Computed values

Within r2SCAN+rVV10, caesium bismuth bromide perovskite is found to have an electron density-of-states effective mass of 0.43 mₑ, a N_c at 300 K of 7e+18 cm⁻³, an energy of the next conduction band above the lowest one of 0.46 eV, a hole eff. mass of 1.3 mₑ, a hole DOS mass m_dh of 3.3 mₑ and a valence-band effective DOS at 300 K of 1.5e+20 cm⁻³.
Within r2SCAN, NaZnHf2F11 [C2/m, monoclinic] is found to have an electron density-of-states effective mass of 1.3 mₑ, a N_c at 300 K of 3.6e+19 cm⁻³, an energy of the next conduction band above the lowest one of 0.07 eV, a hole eff. mass of 3.6 mₑ, a hole DOS mass m_dh of 13 mₑ and a valence-band effective DOS at 300 K of 1.2e+21 cm⁻³.
Sc3IrO7 [C222_1, orthorhombic] was studied in r2SCAN, where its electron density-of-states effective mass equals 5.7 mₑ, its N_c at 300 K equals 3.4e+20 cm⁻³, its CB1–CB2 separation within the CBM spin channel equals 0.00 eV, its hole eff. mass equals 3.4 mₑ, its hole DOS mass m_dh equals 4.8 mₑ and its valence-band effective DOS at 300 K equals 2.6e+20 cm⁻³.
BeSO4·4H2O [I-4c2] was studied in r2SCAN+rVV10, where its electron density-of-states effective mass equals 0.56 mₑ, its N_c at 300 K equals 1e+19 cm⁻³, its energy of the next conduction band above the lowest one equals 3.09 eV, its hole eff. mass equals 6.3 mₑ, its hole DOS mass m_dh equals 9.6 mₑ and its valence-band effective DOS at 300 K equals 7.5e+20 cm⁻³.
In7AlP8 [F-43m, cubic] was studied in r2SCAN+rVV10, where its electron density-of-states effective mass equals 0.11 mₑ, its N_c at 300 K equals 8.8e+17 cm⁻³, its energy of the next conduction band above the lowest one equals 0.42 eV, its hole eff. mass equals 0.51 mₑ, its hole DOS mass m_dh equals 1.8 mₑ and its valence-band effective DOS at 300 K equals 5.9e+19 cm⁻³.
Within r2SCAN, CaY2F8 [Cm] is found to have an electron density-of-states effective mass of 1.1 mₑ, a N_c at 300 K of 2.8e+19 cm⁻³, an energy of the next conduction band above the lowest one of 0.71 eV, a hole eff. mass of 6.7 mₑ, a hole DOS mass m_dh of 10 mₑ and a valence-band effective DOS at 300 K of 8.2e+20 cm⁻³.
AgCuF3 [C2/c, monoclinic] was studied in r2SCAN, where its electron density-of-states effective mass equals 11 mₑ, its N_c at 300 K equals 8.6e+20 cm⁻³, its CB1–CB2 separation within the CBM spin channel equals 0.00 eV, its hole eff. mass equals 5.6 mₑ, its hole DOS mass m_dh equals 14 mₑ and its valence-band effective DOS at 300 K equals 1.3e+21 cm⁻³.
Within r2SCAN+rVV10, Li3RaSb2 [C2/m, monoclinic] is found to have an electron density-of-states effective mass of 1.5 mₑ, a N_c at 300 K of 4.5e+19 cm⁻³, an energy of the next conduction band above the lowest one of 1.43 eV, a hole eff. mass of 0.57 mₑ, a hole DOS mass m_dh of 1.2 mₑ and a valence-band effective DOS at 300 K of 3.5e+19 cm⁻³.
Within r2SCAN+U+rVV10, kambaldaite (NaNi4(CO3)3(OH)3·3H2O) is found to have an electron density-of-states effective mass of 34 mₑ, a N_c at 300 K of 4.9e+21 cm⁻³, a CB1–CB2 separation within the CBM spin channel of 0.00 eV, a hole eff. mass of 13 mₑ, a hole DOS mass m_dh of 15 mₑ and a valence-band effective DOS at 300 K of 1.4e+21 cm⁻³.
HfGeCl6 [P-31c, trigonal] was studied in r2SCAN+rVV10, where its electron density-of-states effective mass equals 25 mₑ, its N_c at 300 K equals 3.1e+21 cm⁻³, its energy of the next conduction band above the lowest one equals 0.00 eV, its hole eff. mass equals 3.2 mₑ, its hole DOS mass m_dh equals 9.0 mₑ and its valence-band effective DOS at 300 K equals 6.8e+20 cm⁻³.
Within r2SCAN, SrCuSbOSe2 [P21/m] is found to have an electron density-of-states effective mass of 1.3 mₑ, a N_c at 300 K of 3.6e+19 cm⁻³, an energy of the next conduction band above the lowest one of 0.30 eV, a hole eff. mass of 2.5 mₑ, a hole DOS mass m_dh of 4.2 mₑ and a valence-band effective DOS at 300 K of 2.1e+20 cm⁻³.
Y2O(CN2)2 [C2/c] was studied in r2SCAN, where its electron density-of-states effective mass equals 5.7 mₑ, its N_c at 300 K equals 3.4e+20 cm⁻³, its energy of the next conduction band above the lowest one equals 0.31 eV, its hole eff. mass equals 1.9 mₑ, its hole DOS mass m_dh equals 3.6 mₑ and its valence-band effective DOS at 300 K equals 1.7e+20 cm⁻³.
CsZn5Cl11 [C2/m, monoclinic] was studied in r2SCAN+rVV10, where its electron density-of-states effective mass equals 0.43 mₑ, its N_c at 300 K equals 7.1e+18 cm⁻³, its energy of the next conduction band above the lowest one equals 0.81 eV, its hole eff. mass equals 2.0 mₑ, its hole DOS mass m_dh equals 3.6 mₑ and its valence-band effective DOS at 300 K equals 1.7e+20 cm⁻³.
Within r2SCAN+U, Co2O3 [Pbcn] is found to have an electron density-of-states effective mass of 5.5 mₑ, a N_c at 300 K of 3.2e+20 cm⁻³, an energy of the next conduction band above the lowest one of 0.00 eV, a hole eff. mass of 4.3 mₑ, a hole DOS mass m_dh of 11 mₑ and a valence-band effective DOS at 300 K of 9.1e+20 cm⁻³.
Cs4TlCa3Br12 [Im-3m] was studied in r2SCAN+rVV10, where its electron density-of-states effective mass equals 2.3 mₑ, its N_c at 300 K equals 8.7e+19 cm⁻³, its CB1–CB2 separation within the CBM spin channel equals 3.69 eV, its hole eff. mass equals 2.3 mₑ, its hole DOS mass m_dh equals 3.5 mₑ and its valence-band effective DOS at 300 K equals 1.7e+20 cm⁻³.
Within r2SCAN, Tl3TbAs2O6 [P-3m1, trigonal] is found to have an electron density-of-states effective mass of 5.6 mₑ, a N_c at 300 K of 3.4e+20 cm⁻³, an energy of the next conduction band above the lowest one of 0.01 eV, a hole eff. mass of 1.1 mₑ, a hole DOS mass m_dh of 3.3 mₑ and a valence-band effective DOS at 300 K of 1.5e+20 cm⁻³.